DFT results

Compound  Space group  System  Method  Remark  Result
MgLa2SnO6 (magnesium lanthanum tin oxide)  R-3, #148  -  r2SCAN+D3(BJ)  -  V/N 12.8 Å3/atom
ordered In0.6Al0.4P0.8As0.2  R3m, #160  -  r2SCAN  -  hole effective mass (harmonic mean over directions) 0.255 m_0
Mo2Ta2CN  Imm2, #44  -  PET-OMat-S (machine-learned potential)  -  isotropic shear modulus μ (Hill approximation) 95.56 GPa; Young's modulus (Voigt–Reuss–Hill average) 251.0 GPa; VRH Poisson's ratio 0.313; longitudinal acoustic velocity (polycrystalline average) 5.355 km/s; transverse acoustic velocity v_T in polycrystalline form 2.792 km/s; Θ_D (elastic) 394.6 K
fluorite-type In2Au  -  +1.6% [111] uniaxial strain, lateral dimensions fixed  AM05  -  DOS within ~0.2 eV of E_F 0.348 states/eV per atom; average electron speed at the Fermi level 11.74 10⁵ m/s; ΔE vs. the undeformed cell 1.735 meV atom⁻¹; uniaxial stress (+ tensile, − compressive) 1.604 GPa
BeCdSe2 (beryllium cadmium selenide)  I-42d, #122  -  r2SCAN  -  V/N 22.2 Å3/atom
Rb4SeSO6  P3m1, #156  -  r2SCAN  -  total (electronic + ionic) dielectric constant 7.3
BaRh2Si (barium rhodium silicide)  R-3m, #166  -  MACE-MPA-0 (machine-learned potential)  -  isotropic shear modulus μ (Hill approximation) 27.68 GPa; Young's modulus (Voigt–Reuss–Hill average) 73.17 GPa; second-order elastic constant C11 122.2 GPa; second-order elastic constant C12 58.42 GPa; second-order elastic constant C13 43.77 GPa; second-order elastic constant C33 90.42 GPa
AgErS2 (silver erbium sulfide)  R-3m, #166  -  HSE06  doubtful  theoretical energy gap 3.02 eV
YLuInO2  I4mm  -  HSE06  -  V/N 20.4 Å3/atom
α-Li2O  -  under biaxial strain of -4.5% in the (110) plane, other dimensions fixed  PBEsol  -  theoretical lowest direct bandgap 5.960 eV
Ca8LiPd3  P422  -  r2SCAN  -  V/N 29.2 Å3/atom
Ti-Rh-Co-Ni compound Ti2Rh2Co3Ni  Fmmm, #69  -  MACE-MPA-0 (machine-learned potential)  -  V/N 12.7 Å3/atom
Ta-W compound TaW5  Cmmm, #65  1.5 GPa  EAM (force field)  -  V/N 16.0 Å3/atom
K2SrCdCl6 (potassium strontium cadmium chloride)  Fm-3m, #225  -  optB88-vdW  -  average electron effective mass 0.39 m_0
Sc2CrN3  C2/m  -  PBE0  doubtful: the cell isn't fully relaxed  V/N 10.5 Å3/atom
CaH2 (calcium hydride)  Fm-3m, #225  -  PET-OMAD-S (machine-learned potential)  without LO-TO splitting  maximum zone-center phonon frequency (no LO-TO splitting) 956 cm-1